Computed values

Calculations on half-Heusler ScNiBi with r2SCAN+rVV10 yield a modulus of rigidity (G) of 63 GPa and a Young's modulus (Y) of 157 GPa.

Calculations on double perovskite Sr2YTaO6 with r2SCAN yield a modulus of rigidity (G) of 80 GPa and a Young's modulus (Y) of 203 GPa.

With r2SCAN, we obtain for N5 Nb4 Y1 (R-3m, No. 166) a modulus of rigidity (G) of 198 GPa and a Young's modulus (Y) of 485 GPa.

With r2SCAN, we obtain for Ba1 Cd1 Pb1 (P6_3/mmc, No. 194) a modulus of rigidity (G) of 23 GPa and a Young's modulus (Y) of 54 GPa.

With r2SCAN, we obtain for Fe2NiSi (F-43m) a modulus of rigidity (G) of 94 GPa and a Young's modulus (Y) of 246 GPa.

With r2SCAN+rVV10, we obtain for GdBi3O4Cl4 (Pmm2) a modulus of rigidity (G) of 36 GPa and a Young's modulus (Y) of 89 GPa.

Calculations on BaFe2S3 (Cmcm) with r2SCAN yield a modulus of rigidity (G) of 20 GPa and a Young's modulus (Y) of 52 GPa.

Calculations on Ge1 Ni1 Pr1 (Pnma, No. 62) with PBE yield a modulus of rigidity (G) of 38.4 GPa and a Young's modulus (Y) of 99 GPa.

With r2SCAN, we obtain for Gd1 Rh2 S1 (P4mm, No. 99) a modulus of rigidity (G) of 54 GPa and a Young's modulus (Y) of 143 GPa.

With r2SCAN, we obtain for Li1 O6 Sc1 Ti2 (Pmc2_1, No. 26) a modulus of rigidity (G) of 90.7 GPa and a Young's modulus (Y) of 233 GPa.

Calculations on B2 Mg1 O6 Sn2 (R-3, No. 148) with r2SCAN+rVV10 yield a modulus of rigidity (G) of 32 GPa and a Young's modulus (Y) of 75 GPa.

With r2SCAN+rVV10, we obtain for F1 Ga1 O4 S1 (Cm, No. 8) a modulus of rigidity (G) of 23.1 GPa and a Young's modulus (Y) of 60.6 GPa.

Calculations on Cu2 Y1 (P6/mmm, No. 191) with PBE yield a modulus of rigidity (G) of 22 GPa and a Young's modulus (Y) of 62 GPa.

Calculations on Au1 La1 Pt1 (Pmma, No. 51) with r2SCAN+rVV10 yield a modulus of rigidity (G) of 19 GPa and a Young's modulus (Y) of 54 GPa.

With r2SCAN, we obtain for Pa3P4 (I-43d) a modulus of rigidity (G) of 65.2 GPa and a Young's modulus (Y) of 168 GPa.

With PBE, we obtain for filled Re3B-type V3PN a modulus of rigidity (G) of 104 GPa and a Young's modulus (Y) of 270 GPa.